DFT results

PBEsol gives hcp elemental cadmium (space group No. 194) (remark: without LO-TO splitting) a highest optical phonon frequency at Γ of 97 cm^-1.
PBE predicts that GaAlIn2O6 (space group No. 146) (-3% biaxial (0001) strain at constant perpendicular cell length) (remark: without LO-TO splitting) has a highest optical phonon frequency at Γ of 694 cm^-1.
MEAM (force field) predicts that L10 iron platinum (+1.5% biaxial (001) strain at constant perpendicular cell length) (remark: without LO-TO splitting) has a highest optical phonon frequency at Γ of 207 cm^-1.
SevenNet-l3i5 (machine-learned potential) gives Li2SbNbO6 (space group No. 83) (remark: without LO-TO splitting) a highest optical phonon frequency at Γ of 812 cm^-1.